We ran r2SCAN on H4NF Ih (-0.5% biaxial strain in the (0001) plane) (remark: doubtful) and found that its hole conductivity effective mass (directional harmonic mean) is 7.364 m_0.